DFT results

| Crystal | Case | Theory | Shortest Rh-Rh bond length at the adsorbate/surface interface [Å] | d_min(C–Rh), adsorbate C to surface Rh [Å] | d_min(O–Rh), adsorbate O to surface Rh [Å] | Longest rhodium-carbon bond length in the adsorbate [Å] | Longest carbon-oxygen bond length in the adsorbate [Å] | Longest rhodium-oxygen bond length in the adsorbate [Å] |
|---|---|---|---|---|---|---|---|---|
| Rh(hfac)(CO)2 adsorbed on Rh(211) precovered with 10.1 H per nm² | 1.78 nm² cell, hfac: hexafluoroacetylacetonate | rev-vdW-DF2 | 2.69 | 1.92 | 2.22 | 2.08 | 1.38 | 2.25 |